Simulation summary

r2SCAN predicts that Zn2BaGe2 (#129) has an avg. Bader charge (Ba) of 1.24 e, an avg. Bader charge (Zn) of 0.10 e and an avg. Bader charge (Ge) of -0.71 e. r2SCAN+U gives MnRbP3O9 (#146) a CBM effective mass of 0.55 m_0.